RPBE gives a single Bi atom adsorbed on Ni(111) a d_min(adatom–Ni) at the saddle point of the lowest-energy hopping path of 2.52 Å, a Δz from the clean surface's topmost atom, at the saddle point of the hop with the lowest activation energy of 2.10 Å, a Bader charge at the transition state for the most favourable hop of 0.29 e and an adatom local spin magnetic moment, magnitude, by Hirshfeld analysis at the saddle of the minimum-barrier hop of 0.01 Bohr magnetons.

transition-state theory on HSE06-D3(BJ)//r2SCAN+rVV10 with a ωB97M-V cluster correction gives the etch step (*Ge)(*GeH)(*Si)Si(OH) + H2O(g) + H2O(g) → (*GeH)(*Si)Si(OH)2 + *GeH + H2O(g) (H2O breaking the Si-Ge back bond, with a second H2O as the proton's relay) on (100) surface of Si0.5Ge0.5 in the 2×1 reconstruction with one H at each end of every dimer (Si site with initial bond lengths Si–O 1.66 Å, Si–Si 2.36 Å, Si–Ge 2.40 and 2.47 Å, cleavage of the 2.40 Å bond, 1.22 nm² surface cell) (remark: r2SCAN+rVV10 missed its lab check on barriers; one random arrangement of the alloy) a log₁₀ of the surface reaction rate constant k (s⁻¹) from the adsorbed state at 25 °C of -15.5, a log₁₀ of the surface reaction rate constant k (s⁻¹) from the adsorbed state at 250 °C of -4.3 and a log₁₀ of the surface reaction rate constant k (s⁻¹) from the adsorbed state at 600 °C of 1.7.

transition-state theory on r2SCAN+rVV10 predicts that the ligand transfer F* + SiCl4 → Cl* + SiFCl3, which hands Cl to a top Ga atom (originally bonded to 3 F and 2 O; already with 1 Cl in place of as many F) on fluorinated (010)-oriented beta-phase Ga2O3, fluorine areal density 11.6×10¹⁴ cm⁻² (A = 1.37 nm² per surface cell) (remark: this method missed its lab check on barriers; a lower path may exist; the surface is metastable, as it has a lower form) has a log10(rate/s⁻¹) per free site, from the gas at 1 Torr and 150 °C of -8.0, a log10(rate/s⁻¹) per free site, from the gas at 1 Torr and 250 °C of -6.2, a log10(rate/s⁻¹) per free site, from the gas at 1 Torr and 350 °C of -5.0, a log10 k (k in s⁻¹) at 150 °C, starting from the adsorbed state of -3.9, a log10 k (k in s⁻¹) at 250 °C, starting from the adsorbed state of -0.8 and a log10 k (k in s⁻¹) at 350 °C, starting from the adsorbed state of 1.4.

r2SCAN with a full core hole predicts that an O atom (neighbours In at 2.05 Å (which has 5 O), In at 2.07 Å (5 O), In at 2.14 Å (4 O); 2.44 Å from the defect) at an O vacancy (charge 0; the missing O was bonded to 4 In; nearest metals In at 1.6 Å, In at 2.0 Å, In at 2.2 Å, In at 2.6 Å and Ga at 3.7 Å) in amorphous phase of In-Ga-Zn-O with 4:1:1 cation stoichiometry (remark: such values missed their lab check; a learned potential made the glass; it may ionize in a larger cell) has a defect-induced shift of the same atom's O K-edge onset of -0.17 eV and a change in oxygen K-edge X-ray absorption centroid energy from that of the same atom without the defect of -0.19 eV.